Simulation summary

crystal, system, theory, remark, result
amorphous HfO2 film surface with an areal OH density of 6.7/nm², "reaction [I]* + Hf(NMe2)4 → NMe2* + [I]Hf(NMe2)3 (Hf(NMe2)4 = tetrakis(dimethylamido)hafnium) at a full inhibitor layer of iodoethane (bound by EtI → C2H5* + I*; 1.7 per nm²), in-plane cell area 1.19 nm²", ωB97M-V//r2SCAN+rVV10, "not checked against measurements; from a constrained structure, not a true saddle; one patch of a glass that a learned potential made; the constraint may raise the top", TS energy relative to separated reactants -0.68 eV
amorphous Al2O3 with 7.2 OH per nm², "bis(cyclopentadienyl)dihydridomolybdenum adsorbed, 1.11 nm² cell", transition-state theory on HSE06-D3(BJ)//r2SCAN+rVV10, not checked against measurements; one patch of a glass that a learned potential made; the slab has a lower form, "E_a(molecular desorption, 250 °C) in the Arrhenius rate law 1.11 eV; base-10 logarithm of the rate constant for desorption of the intact molecule in s⁻¹ at 150 °C 4.1; base-10 logarithm of the rate constant for desorption of the intact molecule in s⁻¹ at 250 °C 6.6; base-10 logarithm of the rate constant for desorption of the intact molecule in s⁻¹ at 350 °C 8.3; base-10 logarithm of the rate constant for desorption of the intact molecule in s⁻¹ at 450 °C 9.6"
a-Si:H supercell of composition H12Si108 (hydrogen atomic fraction 10%), "reaction Si-Si + H2 → Si-H + H-Si of one molecule with one Si-Si bond, local geometry of one bond chosen for a low-lying saddle point: length 2.37 Å, target Si attached to 4 Si, departing Si attached to 4 Si at 84°, 121° and 131° relative to the bond", r2SCAN+rVV10, "barely checked against measurements; a learned potential made the glass; other bonds change too; probably about 0.2 eV too low, to judge by coupled cluster on molecules; the highest of 2 saddles; a higher saddle may lie on the way", activation energy E_a from the lowest-energy pre-reaction state at the bond 0.84 eV
tantalum vacancy on the Si/Ta-terminated (110) face of Ta2Si in the CuAl2 structure, "lowest-energy termination, no surface reconstruction", GGA-PBEsol, the same calculation in r2SCAN missed its lab check on pure metals' adatoms; this ideal face wouldn't be stable in equilibrium, "E_m∥, migration barrier in the [001] direction 3.12 eV; activation energy Q for [001] diffusion, formation plus migration, at exact stoichiometry and 300 °C 3.30 eV"